## hexagonal close-packed tungsten
RPA@r2SCAN results
relative energy vs. the Pm-3n polymorph: 449.7 meV per atom

## hcp tantalum metal (P6_3/mmc)
EAM (force field) results
relative energy vs. the Pm-3n polymorph: 103.1 meV per atom